Computed values

- MgSr (Pm-3m): LDA DOS within ~0.2 eV of EF 0.816 states/eV per atom, average electron speed at the Fermi level 4.642 10⁵ m/s, Voigt–Reuss–Hill shear modulus 14.18 GPa, Young's modulus (Voigt–Reuss–Hill average) 35.35 GPa, c11 32.56 GPa, c12 18.54 GPa
- cubic phosphorus (Im-3m): HSE06+D3(BJ) DOS within ~0.2 eV of EF 0.394 states/eV per atom, average electron speed at the Fermi level 18.84 10⁵ m/s
- monoclinic In₂Cu₄Au₃ (C2/m), on the lattice of Au3Ag4In2: AM05 DOS within ~0.2 eV of EF 0.333 states/eV per atom
- Sr4AuIn3 (Pmm2): r2SCAN+rVV10 DOS within ~0.2 eV of EF 0.640 states/eV per atom
- tetragonal Pd₅Ti₃ (P4/mmm), +2.4% uniaxial strain along [100], other dimensions held: r2SCAN DOS within ~0.2 eV of EF 0.639 states/eV per atom, strain energy Es 5.674 meV per atom, uniaxial stress (+ tensile, − compressive) 4.754 GPa
- hexagonal CoKBr₃ (P6₃/mmc), spins ferromagnetic: PBEsol+SOC DOS within ~0.2 eV of EF 0.881 states/eV per atom, maximum site-projected spin moment 2.397 Bohr magnetons, maximum absolute local orbital moment 0.283 Bohr magnetons
- hexagonal Pt₃Ir₃W₂ (P-6m2), on the lattice of W2Ir3Co3: PBEsol DOS within ~0.2 eV of EF 0.756 states/eV per atom
- trigonal Pd₂ZrBaSb₂ (P-3m1), -1.5% biaxial strain in the (0001) plane: LDA DOS within ~0.2 eV of EF 0.485 states/eV per atom
- rhombohedral BiTiBa₂Se₆ (R-3), on the lattice of Sr2TiBiSe6: r2SCAN (remark: doubtful: the average over energy may be far from the value at the Fermi level itself, and can even change the other way) DOS within ~0.2 eV of EF 0.587 states/eV per atom
- cubic Al₆Mn₂LuLa (Fm-3m): PBEsol+SOC DOS within ~0.2 eV of EF 0.378 states/eV per atom
- cubic RuCr₂ (Fd-3m): LAK DOS within ~0.2 eV of EF 0.745 states/eV per atom
- tetragonal TaCs₂Cl₄I₂ (I4/mmm): LDA DOS within ~0.2 eV of EF 0.917 states/eV per atom
- rhombohedral titanium disulfide (R-3m), at 2 GPa: LDA DOS within ~0.2 eV of EF 0.210 states/eV per atom, average electron speed at the Fermi level 3.338 10⁵ m/s
- orthorhombic RuMn₃V₄ (Pmmm): LDA DOS within ~0.2 eV of EF 0.623 states/eV per atom
- hexagonal niobium carbide (P-6m2), -0.8% uniaxial strain along [0001]: r2SCAN DOS within ~0.2 eV of EF 0.787 states/eV per atom, average electron speed at the Fermi level 3.683 10⁵ m/s, strain energy Es 1.479 meV per atom, uniaxial stress (+ tensile, − compressive) -5.093 GPa
- monoclinic La₄GeAsSe₂ (P2/m): PBEsol DOS within ~0.2 eV of EF 0.300 states/eV per atom
- tetragonal Fe₄USi₄ (I4/m), +2.4% biaxial strain in the (001) plane: PBEsol (remark: not the ground state) DOS within ~0.2 eV of EF 1.204 states/eV per atom, degree of spin polarisation around EF 54.38 %, maximum site-projected spin moment 1.984 Bohr magnetons, strain energy Es 10.72 meV per atom
- orthorhombic MoCrAs₂ (Pmc2₁), at 12 GPa: r2SCAN DOS within ~0.2 eV of EF 0.648 states/eV per atom
- orthorhombic ordered TaGa₀.₇₅Al₀.₂₅ (Pmm2), +1.5% uniaxial strain along [001], other dimensions held: LDA DOS within ~0.2 eV of EF 0.245 states/eV per atom
- cubic SnHf₃ (Pm-3n), on the lattice of Ta3Sn: r2SCAN DOS within ~0.2 eV of EF 0.973 states/eV per atom
- trigonal Al₃PtNi₂ (P3m1), +0.5% biaxial strain in the (10-10) plane: LDA DOS within ~0.2 eV of EF 0.504 states/eV per atom
- rhombohedral Zn₂Pb₃Te₅ (R-3m): optPBE-vdW DOS within ~0.2 eV of EF 0.111 states/eV per atom
- tetragonal V₂Nb₅ (I4/mmm), -3.6% biaxial strain in the (001) plane: v2-sregTM (remark: doubtful: the average over energy may be far from the value at the Fermi level itself, and can even change the other way) DOS within ~0.2 eV of EF 1.478 states/eV per atom
- tetragonal ordered Hf₀.₅Zr₀.₅NiSi₂ (P4mm), at 2 GPa: r2SCAN DOS within ~0.2 eV of EF 0.569 states/eV per atom
- ScSe3 (Cmcm), +2.4% uniaxial strain along [010]: r2SCAN+D3(BJ) DOS within ~0.2 eV of EF 0.154 states/eV per atom, strain energy Es 2.037 meV per atom, uniaxial stress (+ tensile, − compressive) 1.357 GPa
- Sc2PSb (P63/mmc): HISS+SOC DOS within ~0.2 eV of EF 0.136 states/eV per atom
- MoVS2Se2 (P-6m2): rMS-RPBEl DOS within ~0.2 eV of EF 0.275 states/eV per atom, degree of spin polarisation around EF -46.41 %, maximum site-projected spin moment 0.986 Bohr magnetons
- orthorhombic PtSi₄ (Ccce), at 7.5 GPa: WC DOS within ~0.2 eV of EF 0.115 states/eV per atom
- Ir2Cu4Al (C2/m): PBEsol DOS within ~0.2 eV of EF 0.372 states/eV per atom
- orthorhombic InHf₃O (Cmcm), on the lattice of Ti3InO: r2SCAN DOS within ~0.2 eV of EF 0.390 states/eV per atom
- trigonal PtNiCo₈ (P3m1): PBEsol DOS within ~0.2 eV of EF 0.849 states/eV per atom, degree of spin polarisation around EF -61.14 %, maximum site-projected spin moment 1.718 Bohr magnetons
- monoclinic AgIn₂Au₆ (C2/m): PBEsol DOS within ~0.2 eV of EF 0.247 states/eV per atom